First-principles data

r2SCAN run on Nb12Rh3Ir (Pmmm) finished: interband ε2 (3 eV) = 19, interband ε2 (5 eV) = 13